Calculated properties

Q: What does r²SCAN+rVV10 give for a short-circuited capacitor of tetragonal P4mm PbTiO₃(001) with Co-terminated CoAl(001) electrodes (16 cation planes thick, ending in TiO2 below and PbO above, CsCl-type CoAl strained to fit the film, abrupt single-domain model) (remark: not checked against measurements)?
A: The energy per unit area for upward polarization relative to downward is 0.38 J/m2.

Q: What does rev-vdW-DF2 give for an ordered monolayer of the phosphonic acid C18H39O3P (R-PO(OH)2 → RPO3H* + ½ H2, R = octadecyl) on clean θ-TaN(0001) slab terminated in Ta (3.36 molecules per nm², 1 per cell) (remark: this kind of calculation missed its lab check; such changes were mostly too negative; a packing that reacted further is lower, so the layer may not last)?
A: The ΔΦ is -3.03 eV.

Q: What does r²SCAN+rVV10 give for ZrCl₄ on the hydrogen-terminated diamond (111) surface (one H per top-layer C atom) (coverage 1.14 per nm², intact)?
A: The net Bader charge of the adsorbate is -0.02 e and the shift in the local vacuum level above the surface upon adsorption is 0.04 eV.

Q: What does ωB97X-D3(BJ) give for PtCl₂(CO)₂ + SiHCl₃ → Pt(SiCl₃)Cl(CO)₂ + HCl (silylation, gas phase)?
A: The ΔrS(298 K, 1 bar) is -21.7 J/(mol K) and the ZPE correction to ΔH_rxn is -6.9 kJ mol⁻¹.

Q: What does HSE06-D3(BJ)//r²SCAN+rVV10 give for the reaction O-Si(SiCl3)Cl2* + H2O2 → O-Si(SiCl3)Cl(OOH)* + HCl (co-reactant's ligand exchange; following O-H* + Si2Cl6 → O-Si(SiCl3)Cl2* + HCl; the grafted Si is bonded to one O of the surface; SiCl3 = trichlorosilyl) on α-cristobalite SiO₂(101) with a single-silanol surface concentration of 4.9 × 10¹⁴ cm⁻² (1.63 nm² cell) (remark: r2SCAN+rVV10 missed its lab check on barriers)?
A: The transition-state energy above the adsorbed reactants is 0.91 eV, the ΔE‡ relative to separated reactants is 0.31 eV, the Ea,rev (from adsorbed products) is 0.67 eV and the effective barrier with desorption included (largest climb from any state to a later one along the reaction path) is 0.91 eV.

Task: estimate the transition-state theory with Eckart tunneling on PBE0-D3(BJ)//ωB97X-D3(BJ) result for gas-phase abstraction from IrH(PF₃)₄ by atomic hydrogen to form Ir(PF₃)₄ and H₂ (remark: not checked against measurements; strong spin-orbit coupling is left out).
Answer: log₁₀[k∞(100 °C)/(cm³ molec⁻¹ s⁻¹)] -10.5, log₁₀[k∞(200 °C)/(cm³ molec⁻¹ s⁻¹)] -10.5, log₁₀[k∞(300 °C)/(cm³ molec⁻¹ s⁻¹)] -10.5 and log₁₀[k∞(400 °C)/(cm³ molec⁻¹ s⁻¹)] -10.4

Q: What does ωB97X-D3(BJ) give for the gas-phase silylation Sc(Me-amd)Cp2 + SiH4 → Sc(SiH3)Cp2 + HMe-amd (HMe-amd: N,N'-dimethylacetamidine, Me-amd: N,N'-dimethylacetamidinate)?
A: The length of the newly formed Sc–Si bond in the first product is 2.69 angstrom, the Mayer bond order of the new Sc-Si bond in the first product is 0.87, the Sc Hirshfeld charge (first product) is 0.39 e, the new H–N bond length in the second product is 1.00 angstrom and the H-N Mayer BO (bond formed, product 2) is 0.97.

Task: estimate the GGA-PBEsol result for Bi at the symmetric Σ7 [1̄11] tilt grain boundary on the (321) plane in bcc Mo (one solute atom per 0.93 nm²) (remark: the same calculation in r2SCAN missed its lab check).
Answer: E_seg at the most favorable segregation site, relative to a substitutional site in bulk Mo (negative if bound) -1.63 eV

Q: What does GGA-PBEsol give for the band of the C-C stretch of CH bonded to two C and Hf (the lower in wavenumber of 2 such; one mode per cell) at the reacting site after the step N-H* + HfCp(NMe2)3 → N-Hf(C5H5)(NMe2)2* + HNMe2 on β-Si₃N₄(0001) (NH₂: 6.0 nm⁻², NH: 6.0 nm⁻²) (1.5 nm² cell) (remark: not checked against measurements; the product may have lower forms; rough, from few k-points)?
A: The in-plane infrared intensity Ix + Iy per cell is 0.0 km/mol.

Task: estimate the r²SCAN result for AlSb (space group F-43m) doped with 2.7×10²⁰ cm⁻³ Te occupying 1.56% of the Sb sublattice (periodic array of neutral dopants, at the undoped r2SCAN+rVV10 lattice, no spin-orbit coupling) (remark: not checked against measurements).
Answer: Fermi level position above the CBM 0.112 eV

Q: What does RPBE//rev-vdW-DF2 give for IrO(CH₂CHCH₂)_ads on iridium (100) (remark: the same calculation in rev-vdW-DF2 missed its lab check)?
A: The ΔEf [Ir(s), CH₄(g), H₂O(g), H₂(g) reference] is 3.89 eV.

Task: estimate the HSE result for Ru substituting for Ga (Ru_Ga) in wurtzite gallium nitride (charge 0, spin 1/2, about Cs symmetry, nucleus: Ga with 4 N at 1.94 to 1.95 Å, 3.17 Å from the atom with the most spin, mean of 2 alike) (remark: the isotropic part lacks core polarization).
Answer: smallest-magnitude principal value of the ⁶⁹Ga hyperfine tensor -11.0 MHz, ⁶⁹Ga A-tensor eigenvalue of intermediate magnitude -13.7 MHz and ⁶⁹Ga principal hyperfine coupling constant (largest in magnitude) -15.8 MHz

Task: estimate the HSE result for Os on Ga's site in InGaZnO4 (P2/m) (Ga and Zn ordered in rows, charge 0, spin 3/2, about Cs symmetry, nucleus: Ga with 5 O at 1.84 to 2.24 Å, 3.44 Å from the atom with the most spin, mean of 2 alike) (remark: the isotropic part lacks core polarization).
Answer: smallest-magnitude principal value of the ⁶⁹Ga hyperfine tensor 49.4 MHz, ⁶⁹Ga A-tensor eigenvalue of intermediate magnitude 49.7 MHz and ⁶⁹Ga principal hyperfine coupling constant (largest in magnitude) 56.3 MHz

Task: estimate the r²SCAN result for Si on Hf's site next to Ta on Hf's site in monoclinic HfO2 (P21/c) (charge 0, C1 symmetry, local vibrational mode: the highest of 2, mainly a stretch of O-Si).
Answer: normalized kinetic energy distribution (KED) weight in the mode for a neighboring O atom 1.67 Å away from the defect's Si 0.68, proportion of the vibrational mode's kinetic energy localised on the silicon of the defect 0.15 and normalized kinetic energy distribution (KED) weight in the mode for a neighboring O atom 1.70 Å away from the defect's Si 0.07

Task: estimate the PBE0-D3(BJ)//ωB97X-D3(BJ) result for the gas-phase dissociative ionization e⁻ + GaMe2(NMe2) → GaMe2 + NMe2⁺ (rearranged) + 2 e⁻ (remark: not checked against measurements).
Answer: 0 K thermochemical limit for the reaction 9.15 eV

Task: estimate the PBEsol on HSE06 geometries result for the Mg–Ti complex (Mg_In–Ti_In) in bixbyite indium oxide (Ia3̄) (charge +1, spin 1/2, on the In site with 6 O at a mean 2.18 Å and the In site with 6 O at a mean 2.19 Å, about C1 symmetry, nucleus: Ti with 6 O at 1.93 to 2.06 Å, part of the defect, 1.93 Å from the atom with the most spin) (remark: transition-metal guests' couplings missed their lab check; a lower, rearranged state exists; much of the isotropic part may be the PAW potential's error; the orbital term is left out, and may be large).
Answer: A_iso(⁴⁷Ti) 4.29 MHz

Q: What does r²SCAN+rVV10 give for the TiN/AlN/TiN stack in short circuit ((0001)-oriented wurtzite film, Ti-terminated (111) electrodes) (8 cation planes thick, rock-salt TiN strained to fit the film, abrupt single-domain model, with 1 N added for each outermost cation at its top interface) (remark: not checked against measurements; an electrode reconstructed; such voltages were far off in lab checks, mostly with the wrong sign)?
A: The built-in potential Vbi (n-type Schottky barrier at the top electrode minus that at the bottom, at D = 0) is 1.06 V.

Q: What does r²SCAN give for an In atom (bonded to 6 O; 3.60 Å from the defect) at an O vacancy (charge 0; the missing O was bonded to 3 In and 1 Ga; nearest metals In at 1.7 Å, In at 2.0 Å, Ga at 2.4 Å, In at 2.7 Å and In at 3.6 Å) in non-crystalline In-Ga oxide of metal composition In:Ga = 3:1 (remark: not checked against measurements; a learned potential made the glass; with the core hole its sign may differ)?
A: The initial-state In 1s core-level shift (CLS) from the mean In binding energy in the defect-free film is 0.09 eV and the initial-state In 1s core-level binding energy shift relative to the same atom in the defect-free structure is 0.05 eV.

Task: estimate the PBE0-D3(BJ)//ωB97X-D3(BJ) result for ZrF₄ + (CH₃)₂NNH₂ → Zr(CH₃N(CH₃)NH)F₃ + HF (protonolysis, gas phase) (remark: the same calculation in ωB97M-V missed its lab check on transition metals' reaction enthalpies).
Answer: 298 K reaction enthalpy 49.0 kJ mol⁻¹

Q: What does HSE06-D3(BJ)//r²SCAN+rVV10 with a ωB97M-V cluster correction give for the etch step (*Ge)(*GeH)GeF2 + HF(g) + HF(g) → (*GeH)GeF3 + *GeH + HF(g) (HF breaking the Ge-Ge back bond, with a second HF as the proton's relay; once the site has reacted with 1 HF) on Ge(110), with one H on each top Ge atom (1.36 nm² cell) (remark: r2SCAN+rVV10 missed its lab check on barriers; a higher saddle may lie on the way; the relay never takes the proton)?
A: The intrinsic activation barrier (referenced to the adsorbed reactants) is 1.93 eV, the E(TS) − E(separated reactants) is 1.19 eV and the reverse barrier from an intermediate is 2.11 eV.

Q: What does PBE0-D3(BJ)//ωB97X-D3(BJ) give for MoOF₄ + SiHCl₃ → MoO(SiCl₃)F₃ + HF (silylation, gas phase) (remark: not checked against measurements)?
A: The 298 K reaction enthalpy is 88.1 kJ mol⁻¹.

Task: estimate the r²SCAN+rVV10 result for the reaction GeH4(g) + NH2* → NH(GeH3)* + H2(g) (exchange with a surface group; the two bonds swap partners) at a surface In atom on otherwise clean InN(10-10) (a neighbouring N bears H, 1.61 nm² cell) (remark: not checked against measurements; the surface rearranged as it relaxed).
Answer: binding energy before reaction (negative if bound) -0.45 eV, ΔE_rxn from the separated reactants to the separated products 0.13 eV, reaction energy excluding product desorption (separated reactants to adsorbed products) -0.02 eV and desorption energy of the volatile product 0.15 eV

Task: estimate the HSE06-D3(BJ)//r²SCAN+rVV10 result for a neutral Te atom on Sb's site in clean InSb(110) (1.80 nm² cell) (remark: r2SCAN+rVV10 missed its lab check; its electronic state is in doubt; may include the trapping of the dopant's carrier).
Answer: E_seg (layer 6 → top layer), negative if favorable -0.85 eV, segregation energy, 6th atomic layer → 2nd atomic layer (negative = favourable) -0.39 eV, 6th-to-3rd-layer segregation energy, negative when segregation is favoured -0.18 eV and ΔE_seg (L6 → L4), <0 favourable -0.12 eV

Task: estimate the ωB97M-V/C-PCM//B3LYP-D4 result for the aqueous cleavage of the Si-O bond of Si(OSi(OH)3)F2-OSi(OH)3 (a cluster model of SiO2) by acid hydrolysis with H3O⁺ (3 further explicit waters, etchant at 1 mol/L, associative path) (remark: this method missed its lab check; probably too high, as the hydronium must stay beside the bond).
Answer: relative Gibbs energy of the pre-reactive complex (25 °C, separated reactants as zero) 31.0 kJ mol⁻¹, activation free energy from the separated reactants to the first transition state (Si–O bond formation) at 25 °C 60.1 kJ mol⁻¹, ΔG for forming the first intermediate, an adduct, from the separate reactants at 25 °C 61.1 kJ mol⁻¹, ΔG‡(TS2, H transfer) measured from the separated reactants at 25 °C 84.4 kJ mol⁻¹, Gibbs free energy change from the separated reactants to the second intermediate, an adduct, at 25 °C 75.5 kJ mol⁻¹ and free energy of the third activated complex (H transfer) relative to the sum of the individual reactant free energies at 25 °C 84.6 kJ mol⁻¹

Q: What does harmonic transition-state theory on optB88-vdW//rev-vdW-DF2 give for the reaction Pt(CH3)2(CO)2* → Pt(CH3)2(CO)* + CO* on Si-terminated PtSi(011) (axes b < a < c) precovered with 5.7 I per nm² (1.58 nm² cell) (remark: the same calculation in rev-vdW-DF2 missed its lab check on clean surfaces' barriers; the barrier may be too high, as the path starts above the reactants' lowest state; no saddle was found on the path; may be too fast, as any rise to the separated fragments isn't counted)?
A: The log10 of the unblocked reaction probability per gas-surface encounter at 300 °C (no blocking by the layer) is -5.8.

Task: estimate the HSE result for the Pt interstitial (Ptᵢ) in cassiterite (tin dioxide) (in the lowest form on its migration path) (remark: not checked against measurements).
Answer: relaxation volume ΔV_rel of the +2 charge state, Fermi energy at the valence band edge 15.0 Å3 and trace of the relaxation volume tensor for q = +2, EF at the CBM 32.7 Å3

Task: estimate the r²SCAN+rVV10 result for one He atom in MgSiO₃ (amorphous) (at one cell's lowest site, centred 2.64 Å from the nearest atom of the undisturbed glass, closest contact He to O 2.67 Å) (remark: not checked against measurements; a learned potential made the glass).
Answer: ΔE_sol (free gas → dissolved state, negative if exothermic) 0.01 eV and change in zero-point energy on dissolution 0.04 eV

Task: estimate the RPBE result for Pd₂Si (palladium silicide) (P6̄2m) (Fe2P-type structure, in shear on (11-20) along [0001], other stresses relaxed) (remark: not checked against measurements).
Answer: engineering shear strain at peak shear stress 16.6 %

Q: What does RPBE give for NbAl₃ (niobium trialuminide) (I4/mmm) (D022 structure, under a constant hydrostatic pressure of 4 GPa, in tension along [100], other stresses relaxed, stress and strain counted from the hydrostatic state)?
A: The true tensile stress at 13.8% strain is 22.2 GPa and the true tensile stress at 14.4% strain is 22.4 GPa.

Q: What does r²SCAN+rVV10 give for the Ru/o-Hf₀.₅Zr₀.₅O₂/Ru stack in short circuit ((111)-oriented Pca2_1 film, (0001)-oriented metal) (6 cation planes thick, ordered alloy, hcp Ru strained to fit the film, abrupt single-domain model, polarization counted from cubic fluorite, with Pt in place of the metal of the electrode's first plane at its top interface, polarized toward the top interface) (remark: not checked against measurements)?
A: The n-type barrier-height shift at the top interface compared with the unmodified one is 0.08 eV.

Task: estimate the r²SCAN+rVV10 result for a top La atom (originally bonded to 8 Cl) carrying 3 tfac (the surface has 3 Cl fewer; tfac = trifluoroacetylacetonate) on (101̄0) facet of LaCl₃ (1.96 nm² cell).
Answer: atoms-in-molecules (AIM) Bader charge of La 2.24 e, overall QTAIM (Bader) charge of the ligands -2.22 e, outward atomic displacement of La 0.32 angstrom, bond length from the La atom to its nearest bonded surface atom 2.95 angstrom and remaining surface coordination of the La atom, ligands excluded 5

Task: estimate the G0W0@ωB97X-D3(BJ)//ωB97X-D3(BJ) result for gaseous SnF4(NH3) (name: amminetetrafluorotin) (remark: not checked against measurements).
Answer: binding energy of the occupied level numbered 8 from the HOMO, degenerate sets counted once 19.6 eV, binding energy of the occupied level numbered 9 from the HOMO, degenerate sets counted once 30.6 eV, binding energy of the occupied level numbered 10 from the HOMO, degenerate sets counted once 35.6 eV and binding energy of the occupied level numbered 11 from the HOMO, degenerate sets counted once 36.2 eV